{"compound": "fluorinated monoclinic HfO2(-111), with 18.3 F per nm², then modified (O replaced by 2 F: 2.3 per nm²)", "system": "recoil ejection of HfF4 from the surface, collective kick of the HfF4 unit (shared ligands in) along the surface normal, outward, 3 Hf–F and 2 F–Hf bonds to the surface, Hf at −1.52 Å relative to the highest atom, 1.31 nm² cell, 0 K", "method": "r²SCAN", "mean Hf-F bond length between it and the substrate before the kick [Å]": 2.21, "mean F-Hf bond length between it and the substrate before the kick [Å]": 2.06, "mean r(Hf-F) in the group before the kick [Å]": 2.01, "initial net Bader charge of the group [e]": 0.06, "pre-kick Bader charge of the kicked Hf [e]": 2.77, "mean Bader charge on the bonded F neighbors before the kick [e]": -0.75}